First-principles data

crystal & space group & system & method & remark & result \\
\hline
Mo4S6TeSe & P1 & - & r2SCAN+D3(BJ) & - & mean electron effective mass 0.70 electron masses \\
Ba$_{2}$SrAg$_{2}$ & P4/mbm & neutral Sr on the Ba site, 30-atom supercell, referenced to the pure elements & r²SCAN & - & formation energy 0.00 eV \\
ordered Na$_{0.5}$Li$_{0.5}$NbSe$_{2}$ & P$\bar{3}$m1 & (10$\bar{1}$0) surface, 9.1 Å thick layer & r²SCAN & - & surface energy 1.07 J/m² \\
Cs$_{2}$AuBr$_{7}$ & I4/mmm & (100) surface, 4.0 Å thick layer & r²SCAN & - & ionization potential 6.03 eV \\
V2MnRu3 & P4/mmm & - & PET-OMat-S (machine-learned potential) & not the ground state & volume 13.7 Å³ per atom \\
cattierite (CoS$_{2}$) & - & (001) surface, 10.8 Å thick layer & CHGNet 0.3.0 (machine-learned potential) & - & surface energy 0.47 J/m² \\
Au6GeBi2 & P-3m1 & (0001) surface, 12.3 Å film & MVS & doubtful & density of states within about 0.2 eV of the Fermi level 0.292 states/eV per atom \\
MgZnIn & P$\bar{6}$m2 & (11$\bar{2}$0) surface, 11.6 Å thick layer & r²SCAN & - & surface energy 0.65 J/m² \\
MnAu$_{2}$Al & P4/mmm & neutral missing Mn atom, calculated in a cell of 32 atoms & HSE12s & not the ground state & density of states within about 0.4 eV of the Fermi level 0.281 states/eV per atom; spin polarisation near the Fermi level -18.56 %; net spin moment of the cell 31.71 μB; largest spin moment on one atom 4.594 μB \\
La$_{2}$Ir$_{3}$PtSn$_{4}$ & P$\bar{4}$m2 & neutral missing La atom, calculated in a cell of 30 atoms & HSE & - & density of states within about 0.4 eV of the Fermi level 0.543 states/eV per atom \\
CaScCu$_{2}$Ga$_{2}$ & P$\bar{3}$m1 & neutral missing Ca atom, 36-atom supercell, referenced to the pure elements & r²SCAN & doubtful & formation energy 3.57 eV \\
MnFeB$_{3}$ & Cmcm & (001) surface, 7.4 Å thick layer & r²SCAN & - & mean distance to the nearest neighbour 1.893 Å; distance between the film's outermost nuclei 6.015 Å; shortest distance between two atoms 1.658 Å \\
AgAuGa2Se4 & I-4 & Mg substituting for Ag, 1 in 5 & HSE & doubtful: it includes the strain energy of another functional's geometry & substitution energy -0.79 eV \\
La$_{2}$Rh$_{4}$GaAs$_{3}$ & C222 & Pt at the Rh position (site 2 of 3), 1 out of 12 & AM05 & - & density of states within about 0.4 eV of the Fermi level 0.674 states/eV per atom \\
ordered W$_{0.5}$Mo$_{0.5}$C & Imm2 & (100) surface, 4.3 Å thick layer & HSE & doubtful: it includes the strain energy of another functional's geometry & surface energy 4.07 J/m² \\
Ga$_{4}$Al$_{4}$N$_{5}$As$_{3}$ & Cm & neutral missing Al atom (next to 4 N), calculated in a cell of 32 atoms & HSE03 & doubtful: a label or description may not fit the structure that was computed & density of states within about 0.4 eV of the Fermi level 0.101 states/eV per atom \\
La4Ni3Sb8 & Fmm2 & neutral Sb vacancy (site 2 of 3), 30-atom cell & r²SCAN & - & density of states within about 0.4 eV of the Fermi level 0.521 states/eV per atom \\
CsRbHOCl & Cm & neutral Cl vacancy, 30-atom cell & GGA-PBEsol & - & net spin moment of the cell 0.992 μB; largest spin moment on one atom 0.013 μB \\
Cs4CuBr3 & Cmmm & - & HSE & - & volume 50.7 Å³ per atom \\
MgAl$_{2}$O$_{4}$ & Cmcm & Ta at the Mg position, 1 out of 10 & r²SCAN & - & net spin moment of the cell 1 μB; largest spin moment on one atom 0.542 μB \\
Ag2Cu5 & R-3m & - & r2SCAN+SOC & doubtful: it includes the strain energy of another functional's geometry & formation energy 0.11 eV per atom \\
TlTe & C2/c & Bi at the Tl position, 1 out of 16 & HISS & - & density of states within about 0.4 eV of the Fermi level 0.094 states/eV per atom \\
TlAsTe$_{2}$ & R3m & (11$\bar{2}$0) surface, 4.2 Å thick layer & HSE & - & surface energy 0.08 J/m² \\
PtAu$_{4}$Ag$_{4}$ & I4/mmm & - & PET-OMAD-S (machine-learned potential) & - & formation energy -0.03 eV per atom \\